| Compound | Space group | System | measured | Theory | Electron affinity (EA) [eV] |
|---|---|---|---|---|---|
| ZrO2 | Pca21 | (100) surface, 7.9 Å film | ZrO2 (phase not stated): electron affinity 2.07 eV | HSE06@PBE | 3.04 |
| silica (SiO2) | Pna21, orthorhombic | (100) surface plane, 10.2 Å thick film | SiO2 (amorphous): electron affinity 0.9 eV (298 K) | PBE+D4 | 4.30 |